Computed values

At the r²SCAN+rVV10 level, Zn-Ti co-doped wurtzite AlN with 8.33% Zn and 8.33% Ti on the cation sites ((0001) film, equibiaxial strain -3%, one SQS realization (Al40Zn4Ti4N48), single polarization domain) shows a clamped-ion e33 of -0.72 C/m², an ion-relaxation contribution to e33 of 1.81 C/m² and an unrelaxed-ion elastic constant C33 of 509 GPa.
According to r²SCAN+rVV10, polar orthorhombic ZrO2 (space group 29) with cation-site La at 6.25% and compensating O vacancies on 1.56% of the O sublattice ((111) film, -3% biaxial strain, Zr30La2O63 SQS cell, single domain, axis 1 = long axis, axis 3 ∥ P (fluorite reference)) has a clamped-ion e33 of 0.61 C/m², an ion-relaxation contribution to e33 of -3.42 C/m² and an unrelaxed-ion elastic constant C33 of 452 GPa.
At the r²SCAN+rVV10 level, w-GaN:La with La at 8.33% of cation sites ((0001) film, equibiaxial strain -2%, one SQS realization (Ga44La4N48), single polarization domain) shows a clamped-ion e33 of -1.01 C/m², an ion-relaxation contribution to e33 of 1.67 C/m² and an unrelaxed-ion elastic constant C33 of 440 GPa.
At the r²SCAN+rVV10 level, w-ZnO:Mg with Mg at 66.7% of cation sites ((0001) film, equibiaxial strain 0%, one SQS realization (Mg32Zn16O48), single polarization domain) shows a clamped-ion e33 of -0.29 C/m², an ion-relaxation contribution to e33 of 1.95 C/m² and an unrelaxed-ion elastic constant C33 of 271 GPa.
According to r²SCAN+rVV10, polar orthorhombic Hf0.5Zr0.5O2 (space group 29) with cation-site Mg at 3.12% and compensating O vacancies on 1.56% of the O sublattice ((001) film, +3% biaxial strain, Zr16Hf15MgO63 SQS cell, single domain, axis 1 = long axis, axis 3 ∥ P (fluorite reference)) has a clamped-ion e33 of 0.52 C/m², an ion-relaxation contribution to e33 of -2.88 C/m² and an unrelaxed-ion elastic constant C33 of 403 GPa.
According to r²SCAN+rVV10, polar orthorhombic (Pca21) ZrO2 with Al on 3.12% of the cation sites and F on 1.56% of the anion sites (stress-free, one quasi-random Zr31AlO63F cell, single domain, axis 1 the long one and 3 along the polarization as counted from fluorite) has a clamped-ion e33 of 0.62 C/m², an ion-relaxation contribution to e33 of -2.27 C/m² and an unrelaxed-ion elastic constant C33 of 424 GPa.
According to r²SCAN+rVV10, w-GaN:Lu with Lu at 25% of cation sites (fully relaxed, single Ga36Lu12N48 SQS, single domain) has a clamped-ion e33 of -0.81 C/m², an ion-relaxation contribution to e33 of 2.34 C/m² and an unrelaxed-ion elastic constant C33 of 377 GPa.
According to r²SCAN+rVV10, cation-codoped polar orthorhombic ZrO2 containing Ba (3.12% of cation sites) and Ta (6.25% of cation sites) (0 GPa, Zr29Ta2BaO64 quasirandom supercell, single configuration, single domain, 1-axis on the long axis, 3-axis on the polarization vector as defined from cubic fluorite) has a clamped-ion e33 of 0.65 C/m², an ion-relaxation contribution to e33 of -2.42 C/m² and an unrelaxed-ion elastic constant C33 of 416 GPa.